Simulation summary

Calculations on a neutral Si vacancy defect in Si₃P₄ (space group No. 220) (periodic cell with 28 atoms) with PBEsol (remark: doubtful: the average over energy may be far from the value at the Fermi level itself, and can even change the other way) yield a density of states N(E) averaged over approximately EF ± 0.4 eV of 0.308 states/eV per atom.
Calculations on As at the Se position in a sheet of FeSe (x_As = 12.5%) with PBEsol (remark: doubtful) yield a density of states N(E) averaged over approximately EF ± 0.4 eV of 0.851 states/eV per atom.
Calculations on neutral interstitial C in W₂C (space group No. 60) (periodic cell with 24 atoms) with r²SCAN yield a density of states N(E) averaged over approximately EF ± 0.4 eV of 0.471 states/eV per atom.
Calculations on Ir at the Ru position in Al₂NiRu (space group No. 123) (1-in-8 replacement) with SCAN yield a density of states N(E) averaged over approximately EF ± 0.4 eV of 0.308 states/eV per atom.
With LDA, we obtain for a neutral Hf vacancy defect in ZrHfN₂ (space group No. 187) (periodic cell with 36 atoms) a density of states N(E) averaged over approximately EF ± 0.4 eV of 0.269 states/eV per atom.
With r²SCAN, we obtain for Hf₈N₅ (space group No. 115) a density of states N(E) averaged over approximately EF ± 0.4 eV of 0.432 states/eV per atom.
With SCAN, we obtain for Ag2CdNI (space group P4/mmm) a density of states N(E) averaged over approximately EF ± 0.4 eV of 0.088 states/eV per atom.
Calculations on InTe (space group No. 139) (+1% biaxial strain in the (001) plane) with LDA yield a density of states N(E) averaged over approximately EF ± 0.4 eV of 0.426 states/eV per atom.
Calculations on Pt₂GeSi (space group No. 11) with PBE yield a density of states N(E) averaged over approximately EF ± 0.4 eV of 0.281 states/eV per atom.
With PBEsol, we obtain for WMoSi4 (space group Cmmm) a density of states N(E) averaged over approximately EF ± 0.4 eV of 0.115 states/eV per atom.
With PBE, we obtain for Hg₄Ca₃Sr₃ (space group No. 38) a density of states N(E) averaged over approximately EF ± 0.4 eV of 0.841 states/eV per atom.
With SCAN, we obtain for O at the N position (site 3 of 3) in AlGa₃N₃As (space group No. 156) (1-in-12 replacement) a density of states N(E) averaged over approximately EF ± 0.4 eV of 0.121 states/eV per atom.
Calculations on Nb₅TaN₆ (space group No. 187) with MS2 yield a density of states N(E) averaged over approximately EF ± 0.4 eV of 0.120 states/eV per atom.
Calculations on In substituting for Fe (site 2 of 3) in MnFe5Se6 (space group P-3m1) (20% In) with LAK yield a density of states N(E) averaged over approximately EF ± 0.4 eV of 0.488 states/eV per atom, a degree of spin polarisation around EF of -35.31 %, a total magnetic moment per cell of 9.225 μ_B and a highest spin magnetic moment among all atomic sites of 3.916 μ_B.
With TPSS, we obtain for a neutral Mo antisite on the Ti site in MoTiN₂ (space group No. 25) (periodic cell with 32 atoms) a density of states N(E) averaged over approximately EF ± 0.4 eV of 0.193 states/eV per atom.
Calculations on a neutral C vacancy defect (3-fold site) in WSiC₂ (space group No. 160) (periodic cell with 28 atoms) with PBEsol yield a density of states N(E) averaged over approximately EF ± 0.4 eV of 0.332 states/eV per atom.